DFT results

With HSEsol, we obtain for Mg3Pt2PdGa3 (10-10) (P-62m, #189) (18.1 Å film) a calculated band gap of 0.00 eV.

With HSE06, we obtain for BaCu2HfSe4 (0 0 1) (I222, #23) (12.7 Å film) a calculated band gap of 2.65 eV.

Calculations on D024 ZrPd3 (0001) (16.1 Å film) with r²SCAN yield a calculated band gap of 0.00 eV.

With HSE12, we obtain for a (110) film of Y2NiZn (about 10 Å thick, with Lu for the outermost Y) a calculated band gap of 0.00 eV.